DFT results

Hf6VAs2 [P-62m] by PET-MAD-S 1.6 (machine-learned potential) → elastic constant C44 88.29 GPa, Hill-averaged Poisson ratio 0.290, polycrystalline longitudinal elastic wave velocity v_l 4.130 km/s, aggregate shear-wave velocity V_S 2.246 km/s, Debye temperature from elastic constants 278.9 K